Simulation summary

## AlOCl [No. 29]
r2SCAN + SOC results
electronic band gap at the r2SCAN+SOC level: 4.82 eV

## C₁₀H₈I₂N₂Zn [No. 15]
r2SCAN + SOC results
electronic band gap at the r2SCAN+SOC level: 2.41 eV